Computed values

DD-PBE0 on HSE06 geometries predicts that a substitutional platinum impurity at the germanium site in argutite (GeO2) (charge +1, spin 1/2, about D2h symmetry, nucleus: Ge with 6 O at 1.85 to 1.92 Å, 2.94 Å from the atom with the most spin, mean of 2 alike) (remark: the sign means little, as η is near 1) has a ⁷³Ge quadrupolar coupling constant of 20.7 MHz.